{"compound": "LaRhS", "space_group": "P213", "method": "PBE", "atomic volume [Å3/atom]": 21.0}
{"compound": "NaZnZr2F11", "space_group": "C2/m", "method": "r²SCAN", "net magnetic moment μ [Bohr magnetons per atom]": 0.00}
{"compound": "LaIrGa", "space_group": "Pnma", "method": "r²SCAN", "E_f [eV atom⁻¹]": -0.85}
{"compound": "TlBiO3", "space_group": "R3c", "method": "r²SCAN", "atomic volume [Å3/atom]": 15.6}
{"compound": "Ca3MgV2O9", "space_group": "C2/c", "method": "r²SCAN", "net magnetic moment μ [Bohr magnetons per atom]": 0.00}
{"compound": "LiSiBO4", "space_group": "R3", "system": "neutral Si vacancy defect (v_Si), Si-rich", "method": "r²SCAN", "formation enthalpy [eV]": 12.76}
{"compound": "Ba3MgS3Cl2", "space_group": "P63/mcm", "system": "(0001) surface", "method": "r2SCAN+rVV10", "E_surf [J/m^2]": 0.40}
{"compound": "YNiC2", "space_group": "Amm2", "method": "r²SCAN", "atomic volume [Å3/atom]": 12.1}
{"compound": "Gd2O2Se3", "space_group": "Fmm2", "method": "r²SCAN", "maximum magnetic moment on an individual atom [Bohr magnetons]": 6.85, "μ_0M_s [T]": 0.00, "magnetic energy difference ΔE = E_other − E_FM (lowest-energy other order) [meV per magnetic atom]": -4}
{"compound": "Li5AlO4", "space_group": "Ccc2", "system": "element: Li, temperature: 600, vacancies: 0", "method": "PET-MAD corrected by r2SCAN, by classical dynamics", "remark": "an upper limit", "log₁₀ Li tracer diffusivity (or upper bound) in the defect-free crystal at 600 K from MD with a DFT-corrected potential [cm²/s]": -6.81, "log₁₀ Li-ion conductivity (or upper bound) of the defect-free crystal at 600 K from MD with a DFT-corrected potential [S/cm]": -1.47}
{"compound": "ThNi2", "space_group": "I4/mmm", "system": "(001) surface, no spin", "method": "PBE", "E_surf [J/m^2]": 0.81}
{"compound": "Cu: the Cu(111) surface with 2 C and 2 O added, and 1 Cu removed, structure 27d5c5", "method": "PBEsol", "total energy change from the initial state [eV]": -2.20}
{"compound": "double perovskite Cs2NaScBr6", "space_group": "Fm-3m", "method": "r²SCAN", "hole self-trapping energy [eV]": 0.68, "ε_STH − ε_VBM [eV]": 2.15}
{"compound": "LaAg2", "space_group": "Imma", "system": "(011) surface", "method": "PBE", "E_surf [J/m^2]": 0.74}
{"compound": "CaICl", "space_group": "P4/nmm", "method": "r²SCAN", "mass density [g/cm³]": 2.38, "E_coh [eV atom⁻¹]": 3.73}
{"compound": "AlN: AlN with 1 C and 2 O added, and 2 N removed, structure aca7c9", "method": "r²SCAN", "total energy change from the initial state [eV]": -1.62}
{"compound": "Rh(HF2)F2", "space_group": "P21/c", "method": "r²SCAN", "mass density [g/cm³]": 4.53, "ΔE vs. competing phases [meV atom⁻¹]": 17, "E_coh [eV atom⁻¹]": 3.62}
{"compound": "Ta2Pt", "space_group": "P4/nmm", "system": "(001) surface", "method": "r²SCAN", "E_surf [J/m^2]": 2.05}
{"compound": "KMgP", "space_group": "P4/nmm", "method": "diffusion Monte Carlo on cohesion (with LDA's fixed nodes)", "E_coh (DMC) [eV atom⁻¹]": 2.73}
{"compound": "Li3YSb2", "space_group": "P-3m1", "system": "(0001) surface", "method": "r2SCAN+rVV10", "E_surf [J/m^2]": 0.61}
{"compound": "KCuSc2Te4", "space_group": "P2/m", "system": "element: Cu, temperature: 600, vacancies: 0", "method": "PET-MAD corrected by r2SCAN+rVV10, by classical dynamics", "log Cu tracer diffusivity (or upper bound) in the defect-free crystal at 600 K [log₁₀ of cm²/s]": -5.23, "log₁₀ Cu-ion conductivity (or upper bound) of the defect-free crystal at 600 K from MD with a DFT-corrected potential [S/cm]": -1.04}
{"compound": "CsMgF3", "space_group": "R-3m", "method": "r2SCAN+rVV10", "atomic volume [Å3/atom]": 16.8}
{"compound": "Pd on 3-plane MgSe on InP(110)", "method": "PBEsol", "log10 of the midgap density of states [per eV and cm²]": 13.01, "work of separation per unit area [J/m^2]": 1.11}
{"compound": "YAgO2", "space_group": "R-3m", "method": "r²SCAN", "mass density [g/cm³]": 5.76, "ΔE vs. competing phases [meV atom⁻¹]": -6, "E_coh [eV atom⁻¹]": 5.65}
{"compound": "Li2MgS2", "space_group": "P-3m1", "system": "P dopant on a S site (P_S)", "method": "r2SCAN+rVV10, against HSE06's band edges", "donor level below the CBM [eV]": 4.00, "E_A − E_V [eV]": 1.47, "energy separation between the deepest defect level and the nearest band edge [eV]": 1.47}
{"compound": "ThB4", "space_group": "P4/mbm", "system": "(110) surface", "method": "PBE", "E_surf [J/m^2]": 2.37}
{"compound": "ATS-type GeO2 at 305 K and 8 bar", "system": "10% CF4 in N2, emptied to 0.02 bar", "method": "The DFT code (rVV10)", "adsorption working capacity [mmol/g]": 0.665, "fraction released [%]": 54.4}
{"compound": "GaZrSbO6", "space_group": "P312", "method": "r²SCAN", "net magnetic moment μ [Bohr magnetons per atom]": 0.00}
{"compound": "V3GeN", "space_group": "Cmcm", "system": "(130) surface", "method": "learned potential, on a structure that it relaxed and DFT didn't", "E_ads(N) (MLIP relaxation and energy) [eV]": -0.83}
{"compound": "LaAgO2", "space_group": "R-3m", "system": "(01-12) surface", "method": "r²SCAN", "E_surf [J/m^2]": 0.57}
{"compound": "Li2MgCl4", "space_group": "Imma", "method": "r²SCAN", "theoretical smallest valence-to-conduction band separation at the same k-point [eV]": 6.27}
{"compound": "TlSmSe2", "space_group": "R-3m", "system": "start: r²SCAN", "method": "G0W0@r2SCAN", "remark": "4f levels left out", "smallest direct energy gap from single-shot GW with r²SCAN orbitals and eigenvalues [eV]": 3.19, "difference between the direct and fundamental band gaps (G0W0 from r2SCAN) [eV]": 0.91}